First-principles data

r²SCAN+rVV10 predicts that a surface W atom (bonded to 10 W, and to C of the adsorbate; level with the adsorbate-free surface's top heavy atom; one of 2 alike) beside reacted InMe3 (split into CH3In (on W) and 2 × CH3 (on W)) on bare (110)-oriented tungsten surface (at a coverage of 0.88/nm²) (remark: other products may be lower) has a length of the shortest tungsten–tungsten bond of 2.68 Å, a length of the longest tungsten–tungsten bond of 3.17 Å and a bond length between surface W and adsorbate C of 2.27 Å.